At the EAM (force field) level, Ni5PtCu10 in Cmmm (remark: without LO-TO splitting) shows a highest zone-center phonon frequency of 296 cm-1.